DFT results

Formula  System  Functional  Remark  Result
an isolated pair of neutral Al and As atoms  lowest electronic state found, relative to the separate atoms  scalar-relativistic LDA  not checked against measurements  two-body interaction energy at 0.5 Å separation 856.0 eV; two-body interaction energy at 0.6 Å separation 495.0 eV; two-body interaction energy at 0.7 Å separation 284.4 eV; two-body interaction energy at 0.8 Å separation 167.9 eV; two-body interaction energy at 0.9 Å separation 103.6 eV; two-body interaction energy at 1 Å separation 66.45 eV
an isolated pair of neutral Ca and Ru atoms  lowest electronic state found, relative to the separate atoms  scalar-relativistic MP2  not checked against measurements  two-body interaction energy at 0.7 Å separation 524.2 eV; two-body interaction energy at 0.8 Å separation 303.2 eV; two-body interaction energy at 0.9 Å separation 177.6 eV; two-body interaction energy at 1 Å separation 106.6 eV; two-body interaction energy at 1.1 Å separation 64.91 eV; two-body interaction energy at 1.2 Å separation 39.09 eV